crystal	case	theory	remark	ionization energy of the surface near the dopants [eV]	ionization energy at the surface far from the dopants [eV]	EA (surface nearest the dopants) [eV]	electron affinity of the far surface [eV]	computed band gap (counting any surface states) [eV]
slab model of the orthorhombic Pca21 ZrO2 (100) surface (free-standing, 6 cation layers)	polar c axis, 1×2 cell, bare, Hf-doped with 1 Hf replacing Zr per 51 Å² cell, dopants in the second cation layer	r2SCAN+rVV10	not checked against measurements; the doped film is only metastable; the k-mesh can miss a band edge	7.56	7.58	3.57	3.58	3.99